Simulation summary

Formula & Symmetry & Theory & Result \\
\hline
TlCeCu$_{2}$F$_{8}$ & I422 & r2SCAN+U shifted to the HSE06 gap & index of refraction at 589 nm for light polarized perpendicular to the c-axis 1.37; refractive index at 589 nm for light polarized along c 0.86 \\
Mg$_{3}$Ni$_{2}$Pd & P4/mmm & r²SCAN & nickel site moment 0.33 Bohr magnetons \\
TaNb$_{5}$C$_{6}$ & C2/m & r²SCAN & absorption cross section per particle volume (C$_{abs}$/V) for a small sphere immersed in water, 400 to 700 nm 21 μm²/μm³; absorption cross section per particle volume (C$_{abs}$/V) for a small sphere immersed in water, 700 to 1350 nm 5.8 μm²/μm³ \\
Co$_{2}$Nb$_{2}$O$_{7}$ & C2/m & r2SCAN+U shifted to the HSE06 gap & photon energy at which the direct absorption coefficient reaches 1 μm⁻¹ 4.03 eV; calculated absorption onset relative to the band gap 0.26 eV; photon energy at which the direct absorption coefficient reaches 10 μm⁻¹ 4.44 eV; α$_{dir}$(589 nm) 0.00 per μm; η$_{max}$ of an ideal 0.5 μm thick solar cell (direct transitions only) 0.0 % \\
K$_{7}$O$_{2}$I$_{2}$Cl & I4/mmm & r2SCAN+rVV10 shifted to the HSE06 gap & long-wavelength refractive index 1.67; electronic contribution to the dielectric constant 2.77; n(589 nm) 1.71; Δn(λ → ∞) 0.010; birefringence at 589 nm 0.009; photon energy at which the direct absorption coefficient reaches 1 μm⁻¹ 2.60 eV \\
LaGaAl & Pnma & r²SCAN & number of 4p electrons per gallium atom in filled states 2.2; occupied Ga 4p band center relative to the Fermi level -2.41 eV; number of 3p electrons per aluminum atom in filled states 1.9; occupied Al 3p band center relative to the Fermi level -2.85 eV \\
LaTiTaIr2 & I-4m2 & r²SCAN & shear modulus 48.2 GPa; E-modulus 131 GPa; Poisson ratio 0.36; density 12.1 g/cm³; inverse volume compressibility 155 GPa; universal anisotropy index A^U 0.40 \\
YbMgH4 & Cmc21 & r²SCAN & atomic volume 10.6 Å3/atom \\
Mo$_{2}$IrPd & Pmm2 & r²SCAN & d$_{NN}$(Mo–Ir) 2.73 Å; d$_{NN}$(Mo–Pd) 2.73 Å \\
Ni$_{2}$Cu$_{5}$Zn$_{5}$ & C2/m & r²SCAN & number of 3d electrons per nickel atom in filled states 9.0; occupied Ni 3d band center relative to the Fermi level -1.70 eV; number of 3d electrons per copper atom in filled states 9.8; occupied Cu 3d band center relative to the Fermi level -3.37 eV; number of 3d electrons per zinc atom in filled states 10; occupied Zn 3d band center relative to the Fermi level -7.76 eV \\
Cm3SiS6Cl & P21 & r²SCAN & Cm-site μ$_{spin}$ magnitude (incl. SO coupling) 6.51 Bohr magnetons \\
KNaBeH4 & P63 & r²SCAN & conduction-band effective mass 1.00 mₑ \\
Ba$_{8}$As$_{3}$NI$_{4}$ & R-3m & r2SCAN+rVV10 & atomic volume 38.8 Å3/atom \\
FrPu$_{2}$Cl$_{7}$ & Cmmm & r2SCAN+rVV10 & size of the spin moment per plutonium atom with spin-orbit interaction included 4.53 Bohr magnetons \\
Y$_{5}$GaTe$_{4}$ & I4/m & HSE06 & calculated band gap with SOC 0.00 eV \\
BaEu$_{2}$(PO$_{4}$)$_{2}$ & R-3m & r²SCAN & europium site moment 6.80 Bohr magnetons \\